DFT results

* F_O defect in a-In-Ga-Zn-O with a cation ratio of In:Ga:Zn = 10:1:1, charge +1, as a fluoride ion, with F bonded to Ga at 2.02 Å, Zn at 2.13 Å, In at 2.22 Å: DFT-r2SCAN (remark: a learned potential made the glass) highest defect-mode frequency in the harmonic, fixed-host approximation 384 cm⁻¹, atoms-in-molecules (AIM) charge on that fluorine atom -0.80 e
* Cl interstitial in an amorphous In-Zn mixed oxide (In:Zn = 1:1 by moles of metal), charge -1, as a chloride ion, with Cl bonded to Zn at 2.36 Å, Zn at 2.51 Å, Zn at 2.69 Å: DFT-r2SCAN (remark: a learned potential made the glass) highest defect-mode frequency in the harmonic, fixed-host approximation 237 cm⁻¹, atoms-in-molecules (AIM) charge on that chlorine atom -0.69 e
* interstitial oxygen in amorphous indium gallium zinc oxide (In:Ga:Zn = 5:1:3), charge -2, as an oxide ion, with O bonded to Ga at 1.90 Å, Zn at 1.94 Å, In at 2.12 Å: DFT-r2SCAN (remark: a learned potential made the glass) highest defect-mode frequency in the harmonic, fixed-host approximation 587 cm⁻¹, atoms-in-molecules (AIM) charge on that oxygen atom -1.30 e
* F_O defect in a-In-Ga-Zn-O with a cation ratio of In:Ga:Zn = 1:2:1, charge +1, as a fluoride ion, with F bonded to Ga at 1.89 Å, Zn at 2.03 Å: DFT-r2SCAN (remark: a learned potential made the glass) highest defect-mode frequency in the harmonic, fixed-host approximation 468 cm⁻¹, atoms-in-molecules (AIM) charge on that fluorine atom -0.79 e